Simulation summary

Formula, Symmetry, System, Method, Remark, Result
triclinic NiGe2O5, "P-1, no. 2", -, HSE06, the magnetic order is undecided, highest magnetic moment on any atom 1.70 Bohr magnetons; Js 0.00 T; min(E_non-FM) − EFM -8 meV per magnetic atom
C14 HfFe2, P63/mmc, (21-30) surface, r2SCAN, -, E_vac − EF 3.9 eV
trigonal Cu2MnWTe5, "P3, no. 143", -, r2SCAN+rVV10, -, formation energy per atom -0.1 eV/atom
orthorhombic Sr5GeP2, "Pnma, no. 62", -, r2SCAN, -, formation energy per atom -1.0 eV/atom
cubic Ti5Ni8Al3, "Pm-3m, no. 221", "(211)-oriented surface, treated as non-magnetic", r2SCAN, -, surface energy per unit area 2.1 J m-2
monoclinic Sr3ZrSe5, "P2_1/c, no. 14", -, r2SCAN, -, formation energy per atom -2.0 eV/atom
monoclinic Mg2Cd3S5, "C2/m, no. 12", -, r2SCAN+rVV10, -, bulk modulus B 84 GPa
orthorhombic La2MoO6, "Ccce, no. 68", -, r2SCAN, -, formation energy per atom -3.2 eV/atom
hexagonal FePtGa, "P6_3/mmc, no. 194", -, r2SCAN, -, E(lowest non-altermagnetic order) − E(lowest altermagnetic order) -311.7 meV per magnetic atom
monoclinic LiGaGeSiN4, "Pc, no. 7", (010)-oriented surface, r2SCAN, -, surface energy per unit area 2.0 J m-2
monoclinic MgBeAlNbN4, "Pc, no. 7", -, HSE06, -, calculated E_gap 4.2 eV
orthorhombic Ge3MoO6, "C222_1, no. 20", -, r2SCAN+U, the magnetic order is undecided, net magnetic moment μ 0.2 Bohr magnetons per atom